First-principles data

Formula	Symmetry	Case	Method	Mean nearest-neighbour (NN) spacing [Å]	Extent of the slab's atomic coordinates along the surface normal [Å]	Smallest interatomic separation [Å]
Co(001)	Fd-3m, no. 227	6.0 Å film	GGA-PBE	2.312	4.837	2.187